Task: estimate the r2SCAN+rVV10 result for isolated Zr atom on substrate-free 1H-MoTe2 single layer with a through-thickness Te divacancy, one Te atom missing from each face at the same lateral site (at the saddle point for penetration through the sheet).
Answer: deformation energy of the sheet 2.50 eV

Task: estimate the r2SCAN+rVV10 result for the band of the rock of CH3 bonded to In (the higher in wavenumber of 2 such; 2 modes per cell) at the reacting site after the step Hf-O-H* + InMe3 → Hf-O-InMe2* + CH4 (earlier: HfCl4 binds at O-H and loses Cl as HCl, then H2O replaces the grafted group's Cl with OH, releasing HCl (three times)) on hydroxylated α-cristobalite SiO2(101) (single silanols, 4.9 OH/nm²) (lateral cell size 1.6 nm²) (remark: not checked against measurements; the product may have lower forms).
Answer: infrared intensity (per cell, field normal to the surface) 32 km/mol

Task: estimate the r2SCAN + T-matrix and Boltzmann transport result for Ta_Al in wurtzite AlN [P6_3mc, No. 186] (orientation-averaged, 1E20 defects/cm3, defect charge +1 e, 1 unpaired e⁻, free-carrier scattering not included) (remark: this method missed its lab check on dopants that give free carriers; the defect's scattering is probably a little low; leaves out scattering by the defect's spin or reorientation; the force constants are rough).
Answer: lattice thermal conductivity at 300 K (free paths limited by boundaries to 20 nm) 28.1 W/(m K), lattice thermal conductivity at 300 K (free paths limited by boundaries to 100 nm) 55.0 W/(m K) and lattice thermal conductivity at 300 K (free paths limited by boundaries to 1000 nm) 76.9 W/(m K)

Task: estimate the r2SCAN+rVV10 result for a C atom (in a molecule with no bond to the surface; bonded to 2 H, C and S) of intact adsorbed HexSH on Ru(0001), with a full layer of H in fcc hollows (coverage 0.99 per nm²).
Answer: bond length C-H 1.09 Å, bond length C-C 1.52 Å, bond length C-S 1.82 Å and height above the adsorbate-free surface's top heavy atom 4.0 Å

Q: What does r2SCAN+rVV10 give for the band of the antisymmetric deformation of CH3 bonded to three Mo (2 modes per cell) at the reacting site after the step AlMe3 → AlMe2* + Me* on bare molybdenum (110) substrate (lateral cell size 1.1 nm²) (remark: such values missed their lab check in r2SCAN+rVV10; the product may have lower forms)?
A: The harmonic wavenumber of the band's lowest mode is 1307 cm-1 and the harmonic wavenumber of the band's highest mode is 1339 cm-1.

Task: estimate the HSE06 ΔSCF on r2SCAN+rVV10 geometries result for an O atom (bonded to C, and to 2 Hf of the surface) of intact adsorbed hexafluoroacetylacetone (enol) on bare monoclinic HfO2(001) (coverage 0.95 per nm²) (remark: not checked against measurements; the surface is metastable, as it has a lower form; at best metastable, as a reacted form is lower; a bond of the surface opens).
Answer: core-level O 1s binding-energy shift (relative to O bonded to C in gaseous Hhfac) -0.98 eV

Task: estimate the optB88-vdW//rev-vdW-DF2 result for Cl* on Si-terminated NbSi2(10-12) with F preadsorbed at a coverage of 11.7 nm⁻² (simulation cell of 1.53 nm² in the surface plane) (remark: the same calculation in rev-vdW-DF2 missed its lab check on clean surfaces; the surface itself rearranges; the layer rearranges into a lower form than its reference; the layer has a lower arrangement that the search missed; may include a further rebuilding of the surface).
Answer: adsorption energy (negative if bound) -3.70 eV

Task: estimate the LAK on r2SCAN geometries result for a Ga atom (bonded to 4 O; 3.30 Å from the defect) at interstitial H (charge -1; as H on metal; nearest metals Ga at 1.7 Å, Ga at 1.8 Å, Ga at 2.6 Å, Zn at 2.7 Å and In at 3.1 Å) in amorphous oxide with a metal composition of In:Ga:Zn = 1:4:1 (remark: such values missed their lab check; a learned potential made the glass; usually not the lowest form at this charge).
Answer: quadrupole coupling C_Q of ⁷¹Ga -24.0 MHz

Q: What does r2SCAN on HSE06 geometries give for the Si_Ga-N_i associate in α-GaN (charge +1, spin 1/2, about Cs symmetry, nucleus: N with 4 Ga at 1.92 to 1.95 Å, 2.85 Å from the atom with the most spin, mean of 2 alike) (remark: in a test radical the isotropic part was over 25% off the all-electron value)?
A: The isotropic ¹⁴N hyperfine coupling a is 4.97 MHz and the axial ¹⁴N hyperfine coupling b (A∥ = a + 2b) is 1.37 MHz.

Q: What does r2SCAN+rVV10 give for the reaction AlMe* → Al* + Me* (further dissociation; following AlMe3 → AlMe2* + Me* and then AlMe2* → AlMe* + Me*; the grafted Al is bonded to three Co of the surface) on clean (0001) surface of Co (0.84 nm² slab cell) (remark: not checked against measurements)?
A: The activation barrier is 1.30 eV and the reverse barrier is 0.46 eV.

Q: What does DFT-r2SCAN give for an In atom (bonded to 6 O; 3.84 Å from the defect) at an O vacancy holding two H (charge 0; as two H on metals; the missing O was bonded to 4 In; nearest metals In at 2.1 Å, In at 2.2 Å, In at 2.5 Å, In at 2.5 Å and Ga at 3.6 Å) in amorphous oxide with a metal composition of In:Ga:Zn = 3:1:2 (remark: not checked against measurements; a learned potential made the glass; with the core hole its sign may differ)?
A: The initial-state In 1s binding-energy shift (relative to its element's mean in the defect-free film) is -0.52 eV and the initial-state In 1s binding-energy shift (relative to the same atom without the defect) is -0.04 eV.

Task: estimate the DFT-r2SCAN result for missing O atom with S added, near the boundary of amorphous SiO2 on amorphous InGaZnO4 (a-SiO2 side of interface 1, d = 0.3 Å) (remark: one site in one model; a nearby site is lower; a lower state of another sort isn't counted; not checked against measurements).
Answer: passivation reaction energy (negative if exothermic) exchanging atoms with orthorhombic S8 (Fermi level at mid-gap of amorphous InGaZnO4) 0.43 eV and passivation reaction energy (negative if exothermic) from H2S, releasing H2 (Fermi level at mid-gap of amorphous InGaZnO4) 0.71 eV

Q: What does HSE06 ΔSCF give for a Hf atom (bonded to 6 O at 2.00 to 2.25 Å; 2.6 Å from the defect's centre; 0.1 Å into the amorphous HfO2 from the interface) at an O vacancy (charge +2; 2.0 Å into the amorphous HfO2 from the interface) in a stack of amorphous HfO2 on amorphous InGa3Zn2O8 (remark: atoms' shifts narrowly missed their lab check; one small model of the interface; the frozen core made Hf's shifts 21% too large in test molecules)?
A: The core-level Hf 4f binding-energy shift (relative to the mean line inside the amorphous HfO2 without the defect) is 0.61 eV.

Q: What does DFT-r2SCAN give for Pt interstitial in hydrogenated amorphous silicon nitride (a-SiN:H, 20 at.% H) (q = -1, midgap Fermi level, mean over the most stable site in each supercell) (remark: not checked against measurements; the glass is a bond-switching model; the glass settled further in some cells; charge or spin leaves the guest in some cells)?
A: The solution energy (against bulk Pt) is 1.12 eV and the solution energy (against a free Pt atom) is -4.55 eV.

Q: What does r2SCAN molecular dynamics give for one impact of a neutral 25 eV Ar atom on Si(111)-H (one H per top Si atom) with Br substituted for H at 5.2 nm⁻² (normal incidence aimed 0.73 Å from Br and 0.72 Å from Si, the first 2.2 Å above the top and the second at the top, slab at 0 K, host's highest atom as depth zero with negative values above it) (remark: one trajectory, not a mean)?
A: The depth of the projectile (at 1.2 fs) is -5.98 Å, the depth of the projectile (at 7.1 fs) is -5.33 Å, the depth of the projectile (at 13 fs) is -4.69 Å, the depth of the projectile (at 19 fs) is -4.06 Å, the depth of the projectile (at 26.9 fs) is -3.45 Å and the depth of the projectile (at 28.5 fs) is -3.38 Å.

Task: estimate the r2SCAN ΔSCF on r2SCAN+rVV10 geometries result for an N atom (in CH3N; bonded to C, and to 3 Cu of the surface) of the adsorbed product of the step NMe2* → NMe* + CH3* (earlier: NMe2 is adsorbed alone) on bare Cu(111) slab (at a coverage of 1.14/nm²) (remark: not checked against measurements; the product may have lower forms).
Answer: core-level N 1s binding-energy shift (relative to N bonded to H and 2 C in gaseous HNMe2, after adding the adsorbate-free surface's work function) -3.57 eV, initial-state part of the N 1s shift (relative to N bonded to H and 2 C in gaseous HNMe2, after adding the adsorbate-free surface's work function) 1.39 eV and final-state (screening) part of the N 1s shift (relative to N bonded to H and 2 C in gaseous HNMe2, after adding the adsorbate-free surface's work function) -4.96 eV